First-principles data

At the PBEsol level, rhombohedral lanthanum oxide fluoride shows an a of 4.011 angstrom, a unit-cell edge length c of 20.05 angstrom, a theoretical density of 6.204 g/cm³, a mean nearest-neighbour distance of 2.439 angstrom and a minimum La–neighbor distance d_min of 2.381 angstrom. In experiments on it, a = 4.06, c = 20.21 Å. In experiments on LaOF (phase not stated), the density is 6.02 g/cm³.
At the PBEsol level, lead zirconate titanate 50/50 in P4/mmm, no. 123 (remark: doubtful) shows a CBM effective mass of 0.75 m_0.